[HSE06] MgCd5S2Te4 in P3m1: electron effective mass = 0.14 m_e
[TASK] C10H15N3O8 in P1 (remark: doubtful): electron effective mass = 8.01 m_e